formula; space group; method; result
VMn₂Br₆; #10; r2SCAN+rVV10; splitting between majority- and minority-spin CBMs 0.97 eV
CoGdSi₃; #107; DFT-PBE; "density 6.29 g/cm³; decomposition energy ΔE_d (compound minus competing phases) -46 meV atom⁻¹; atomization energy per atom 5.16 eV atom⁻¹; electronic DOS g(E_F) 0.36 per eV per atom"
ScCuBaSe₃; #63; HSEsol; magnetization M 0.00 μB/atom
V₁₀K₅O₄F₁₇; #65; r2SCAN+U; "density 3.76 g/cm³; decomposition energy ΔE_d (compound minus competing phases) 122 meV atom⁻¹"
Mg2AlCr3O8; R-3m; hybrid DFT (HSE06); magnetization M 0.00 μB/atom
Nb₃Hf₄Lu₃O₂₀; #2; DFT-PBEsol; formation energy -3.33 eV atom⁻¹
AlZnLu; #74; DFT-PBE; mean atomic volume 18.9 Å³/atom
AlNi₂Mn₃; #123; DFT (r2SCAN); magnetization M 0.82 μB/atom